Computed values

Calculations on NiCo$_{2}$Ti (Cmmm) with PBEsol yield a DOS near E$_{F}$ (about ±0.4 eV) of 0.999 states/eV per atom, a spin polarization near the Fermi level of -41.36 %, a frequency of the highest optical mode at Γ in the computed cell of 295.2 cm^-1 and a largest atomic spin magnetic moment of 0.880 μ_B.

With BEEF-vdW, we obtain for Al$_{9}$NiTi$_{2}$ (P$\bar{1}$) a DOS near E$_{F}$ (about ±0.4 eV) of 0.490 states/eV per atom.

With HSE06, we obtain for CaLaFe2C2 (Imma) a DOS near E$_{F}$ (about ±0.4 eV) of 0.425 states/eV per atom, a G$_{VRH}$ of 38.06 GPa, a Young's modulus E in the Hill approximation of 99.10 GPa, a frequency of the highest optical mode at Γ in the computed cell of 680.0 cm^-1, a ΔH$_{mix}$ relative to CaFeC (P4/nmm) and LaFeC (P4/nmm) of 11.19 meV/atom and a ν$_{VRH}$ of 0.302.

With r2SCAN, we obtain for SnAuPdAg$_{3}$ (P1) a DOS near E$_{F}$ (about ±0.4 eV) of 0.295 states/eV per atom and a frequency of the highest optical mode at Γ in the computed cell of 157.5 cm^-1.

With r2SCAN, we obtain for Al$_{2}$Cu$_{2}$Pt$_{3}$Ag (Fmmm) a DOS near E$_{F}$ (about ±0.4 eV) of 0.261 states/eV per atom and a frequency of the highest optical mode at Γ in the computed cell of 284.7 cm^-1.

Calculations on MoNb$_{3}$S$_{8}$ (R3m) with rMS-RPBEl yield a DOS near E$_{F}$ (about ±0.4 eV) of 0.601 states/eV per atom.

Calculations on Sc3Co6Cd2In (C2/m) with rev-vdW-DF2 yield a DOS near E$_{F}$ (about ±0.4 eV) of 1.055 states/eV per atom, a spin polarization near the Fermi level of -14.05 % and a largest atomic spin magnetic moment of 0.172 μ_B.

With PBEsol, we obtain for Zr2Co2Zn (C2/m) a DOS near E$_{F}$ (about ±0.4 eV) of 0.895 states/eV per atom and a frequency of the highest optical mode at Γ in the computed cell of 267.3 cm^-1.

Calculations on NiZnYGe$_{2}$ (F222) with r2SCAN yield a DOS near E$_{F}$ (about ±0.4 eV) of 0.232 states/eV per atom.

With TASK, we obtain for GaAl$_{2}$In$_{3}$Sb$_{6}$ (C2/m) a DOS near E$_{F}$ (about ±0.4 eV) of 0.458 states/eV per atom.

With HSE06, we obtain for Co2PtNiAlSi (I212121) (-1.5% biaxial strain in the (100) plane) a DOS near E$_{F}$ (about ±0.4 eV) of 0.488 states/eV per atom, an energy relative to the unstrained structure of 5.650 meV/atom and a ⟨σ$_{∥}$⟩ (tension positive) of -4.598 GPa.

With PBEsol, we obtain for PbAg$_{2}$STe$_{2}$ (Cmc2$_{1}$) (in the Ag$_{2}$GeSTe$_{2}$ lattice) a DOS near E$_{F}$ (about ±0.4 eV) of 0.450 states/eV per atom.

With LDA, we obtain for W4Nb2C3Si3 (P3m1) a DOS near E$_{F}$ (about ±0.4 eV) of 0.469 states/eV per atom.

With HISS, we obtain for HfTaW4C4 (P2/m) a DOS near E$_{F}$ (about ±0.4 eV) of 0.311 states/eV per atom and a ΔH$_{mix}$ relative to HfW$_{2}$C$_{2}$ (R$\bar{3}$m) and TaW$_{2}$C$_{2}$ (R$\bar{3}$m) of -2.967 meV/atom.

Calculations on Zr$_{2}$O (P$\bar{3}$m1) with r2SCAN yield a DOS near E$_{F}$ (about ±0.4 eV) of 0.318 states/eV per atom and a frequency of the highest optical mode at Γ in the computed cell of 406.7 cm^-1.

Calculations on NiCo$_{7}$Ti$_{4}$ (P2/m) (under 10 GPa pressure) with PBEsol yield a DOS near E$_{F}$ (about ±0.4 eV) of 1.309 states/eV per atom.

Calculations on Cu$_{3}$Ni$_{2}$Hf (Cmmm) with r2SCAN yield a DOS near E$_{F}$ (about ±0.4 eV) of 0.524 states/eV per atom and a frequency of the highest optical mode at Γ in the computed cell of 372.2 cm^-1.

With vdW-DF-cx, we obtain for Al$_{3}$NiTa$_{2}$ (P6$_{3}$/mmc) a DOS near E$_{F}$ (about ±0.4 eV) of 0.456 states/eV per atom.

With r2SCAN, we obtain for Sn5PbTe6 (P-31m) a DOS near E$_{F}$ (about ±0.4 eV) of 0.176 states/eV per atom, a frequency of the highest optical mode at Γ in the computed cell of 129.4 cm^-1 and a ΔH$_{mix}$ relative to PbTe (P63/mmc) and SnTe (P63/mmc) of 1.770 meV/atom.

Calculations on elemental gallium (R$\bar{3}$m) (under 1 GPa pressure) with MS-PBEl yield a DOS near E$_{F}$ (about ±0.4 eV) of 0.269 states/eV per atom.

Calculations on copper zinc tin selenide (P$\bar{4}$2m) with r2SCAN yield a DOS near E$_{F}$ (about ±0.4 eV) of 0.188 states/eV per atom and a frequency of the highest optical mode at Γ in the computed cell of 222.4 cm^-1.

Calculations on tantalum(IV) selenide (R$\bar{3}$m) with HSEsol yield a DOS near E$_{F}$ (about ±0.4 eV) of 0.397 states/eV per atom.

Calculations on V5NbC2N4 (Amm2) with SCAN+rVV10 yield a DOS near E$_{F}$ (about ±0.4 eV) of 0.328 states/eV per atom.

With MS-PBEl, we obtain for W$_{3}$NbTi$_{2}$N$_{6}$ (R3) a DOS near E$_{F}$ (about ±0.4 eV) of 0.325 states/eV per atom.